At the PET-OMat-S (machine-learned potential) level, MgPb<sub>2</sub>S<sub>2</sub>Se [Imm2] shows a formation energy from the elements of -0.76 eV per atom.